amorphous Ga-Zn oxide (Ga:Zn = 1:1), Ga atom (bonded to 4 O; 3.34 Å from the defect) at an O vacancy (charge +2; the missing O was bonded to 2 Ga and 1 Zn; nearest metals Ga at 2.7 Å, Ga at 3.2 Å, Ga at 3.3 Å, Zn at 3.4 Å and Ga at 3.5 Å) by HSE06 on r²SCAN geometries (remark: such values missed their lab check; a learned potential made the glass; includes a lasting rearrangement of the glass) → ⁷¹Ga quadrupole coupling constant (C_Q) 26.5 MHz
O vacancy in low-density a-InGaZnO4 (density 5.53 g/cm³), 168-atom sample no. 4 by HISS + transition-state theory with r²SCAN prefactors (remark: a learned potential made the glass; not checked against measurements; corrected for the glass's own relaxation) → log10 defect diffusivity (cm²/s), 100 °C, EF at conduction band minimum, trapping at q = 0 -30.9